Ni(001)/Pca2_1-Hf<sub>0.5</sub>Zr<sub>0.5</sub>O<sub>2</sub>(001)/Ni(001) junction in short circuit, 8 cation planes thick, ordered alloy, fcc Ni strained to fit the film, abrupt single-domain model, polarization counted from cubic fluorite, at the interface that the polarization points away from
functional: r²SCAN+rVV10
remark: not checked against measurements
areal density of Zr(film)–Ni(electrode) contacts: 13.3 per nm²
minimum d(Zr–Ni) across the interface (film Zr, electrode Ni): 2.87 angstrom
average Zr(film)–Ni(electrode) bond length: 3.28 angstrom